Calculated properties

When tetragonal ordered HfGe0.5Si0.5O4 in I-4, no. 82 (+2% (100) biaxial strain, out-of-plane dimension fixed) is calculated with PBE, the mean distance to the nearest neighbour is 1.812 Å, the shortest distance from O to its first shell of neighbours is 1.687 Å and the longest distance from O to its first shell of neighbours is 1.805 Å.

When hexagonal Cr4ZnSnC2 in P-6m2, no. 187 (lattice parameters set to Cr4ZnGeC2 values) is calculated with PBEsol, the mean distance to the nearest neighbour is 2.103 Å and the mean distance from the Sn site to its 12 nearest neighbours is 2.776 Å.

When rhombohedral Si3C2 in R3m, no. 160 (lattice parameters set to Ge3C2 values) is calculated with rev-vdW-DF2, the mean distance to the nearest neighbour is 1.954 Å and the mean distance from the Si site to its first shell of neighbours is 2.007 Å.

When a 2D form of BiSbSeTe2 (isotropic in-plane strain of +2%) is calculated with PBE, the mean distance to the nearest neighbour is 3.053 Å, the height between the outermost atoms is 7.045 Å, the shortest distance from Se to its first shell of neighbours is 3.068 Å and the longest distance from Se to its first shell of neighbours is 3.130 Å.

When tetragonal Ni3Hg2Ga in P4/mmm, no. 123 (lattice parameters set to Ni3Zn2Ga values) is calculated with PBE, the mean distance to the nearest neighbour is 2.476 Å and the mean distance from the Hg site to its 14 nearest neighbours is 2.744 Å.

When a 2D form of ordered GaTeCl0.5I0.5 (isotropic in-plane strain of +3%) is calculated with PBEsol, the mean distance to the nearest neighbour is 2.467 Å, the height between the outermost atoms is 5.491 Å, the shortest distance from Ga to its first shell of neighbours is 2.206 Å and the longest distance from Ga to its first shell of neighbours is 2.689 Å.

When monoclinic Mn2AlSb in P21, no. 4 (lattice parameters set to Mn2AlAs values) is calculated with PBE, the mean distance to the nearest neighbour is 2.426 Å and the mean distance from the Sb site to its 7 nearest neighbours is 2.545 Å.

When orthorhombic Ni3Au2Cd3 in Pmmm, no. 47 ([100]–[001] shear strain: +1.12%) is calculated with PBE, the mean distance to the nearest neighbour is 2.741 Å, the shortest distance from Ni to its first shell of neighbours is 2.708 Å and the longest distance from Ni to its first shell of neighbours is 2.944 Å.

When cubic TlCaF3 in Pm-3m, no. 221 (lattice parameters set to CsCaF3 values) is calculated with r2SCAN, the mean distance to the nearest neighbour is 2.450 Å and the mean distance from the Tl site to its 12 nearest neighbours is 3.200 Å.

We ran PBE on a 2D form of GST124 (uniaxial strain of -1% parallel to the shortest primitive vector) and found that its mean distance to the nearest neighbour is 3.000 Å, its height between the outermost atoms is 10.91 Å, its shortest distance from Ge to its first shell of neighbours is 3.000 Å, its longest distance from Ge to its first shell of neighbours is 3.007 Å and its transverse strain in the plane is 0.189 %.

When rhombohedral ordered Mg0.5Zn0.5S0.5Se0.5 in R3m, no. 160 (lattice parameters set to CdZnSSe values) is calculated with PBEsol, the mean distance to the nearest neighbour is 2.413 Å and the mean distance from the Mg site to its 4 nearest neighbours is 2.510 Å.

When monoclinic TaVH in Cm, no. 8 (-3% (001) biaxial strain, out-of-plane dimension fixed) is calculated with PBEsol, the mean distance to the nearest neighbour is 1.792 Å, the shortest distance from H to its first shell of neighbours is 1.737 Å and the longest distance from H to its first shell of neighbours is 1.901 Å.